Calculations on a polar o-phase (Pca21) HfO₂ (011) film with 12 layers of metal ions and vacuum on both sides (c-axis polarization, per 37 Å² cell: 1 extra OH⁻ on the positive side, 1 extra H⁺ on the negative side) with r²SCAN+rVV10 (remark: not checked against measurements) yield an average bond length in cation layer 7 from the positive polar surface of 2.131 Å, an average bond length in cation layer 8 from the positive polar surface of 2.131 Å, an average bond length in cation layer 9 from the positive polar surface of 2.130 Å, an average bond length in cation layer 10 from the positive polar surface of 2.130 Å, an average bond length in cation layer 11 from the positive polar surface of 2.137 Å and an average bond length in cation layer 12 from the positive polar surface of 2.080 Å.

With r²SCAN+rVV10, we obtain for a polar o-phase (Pca21) ZrO₂ (101) film with 8 layers of metal ions and vacuum on both sides (polar along c, each face carrying 3 × 2 F in place of 3 O per 37 Å²) (remark: not checked against measurements; it may have no barrier to the lower form; only metastable) an average bond length in cation layer 7 from the positive polar surface of 2.138 Å and an average bond length in cation layer 8 from the positive polar surface of 2.066 Å.

Calculations on a polar o-phase (Pca21) Hf₀.₅Zr₀.₅O₂ (101) film with 8 layers of metal ions and vacuum on both sides (polar c axis, alternating Hf and Zr planes, under +1.5% biaxial strain, clean surfaces) with r²SCAN+rVV10 (remark: not checked against measurements; it may have no barrier to the lower form; only metastable) yield an average bond length in cation layer 7 from the positive polar surface of 2.107 Å and an average bond length in cation layer 8 from the positive polar surface of 2.049 Å.